First-principles data

In$_2$BSbAs$_2$ (space group No. 44), ε$_{biax}$ = -1.5% in the (001) plane / GGA-PBEsol (remark: doubtful: the gap is so narrow that the bands may be crossed or inverted) / calculated band gap E$_g$: 0.06 eV
MgZnAl$_4$O$_8$ (space group No. 216), under 5 GPa / HSE06@PBE / calculated band gap E$_g$: 6.38 eV
wurtzite aluminum phosphide (space group No. 186) / HSE06 / calculated band gap E$_g$: 2.75 eV [experiment: AlP (F-43m): band gap = 2.45 eV (300 K, indirect)]
8H-zinc sulfide (space group No. 186) / GGA-PBEsol / calculated band gap E$_g$: 2.10 eV [experiment: band gap = 3.83 eV (8H)]
TaNbSe2Te2 (space group P3m1) / optB88-vdW / calculated band gap E$_g$: 0.00 eV
TiReS2Te2 (space group P-6m2), on the lattice of TaReS2Te2 / GGA-PBE / calculated band gap E$_g$: 0.00 eV
Mg$_4$SSe$_3$ (space group No. 6), -3.6% [001] uniaxial strain / PBE+D3(BJ) / calculated band gap E$_g$: 2.74 eV
LiCaSb (space group P4/nmm), +3% biaxial strain in the (001) plane / GW (G0W0@PBE) / calculated band gap E$_g$: 1.77 eV